According to DD-PBE0 on HSE06 geometries, S on N's site next to a vacancy of N in wurtzite GaN (P63mc) (charge +1, spin 1/2, about C1 symmetry, nucleus: Ga with 3 N at 1.95 to 1.96 Å and 1 Ga at 2.62 Å, 3.27 Å from the atom with the most spin) (remark: the isotropic part lacks core polarization) has a ⁶⁹Ga isotropic hyperfine coupling of 397 MHz and a ⁶⁹Ga anisotropic hyperfine parameter b (A∥ = a + 2b) of 27.1 MHz.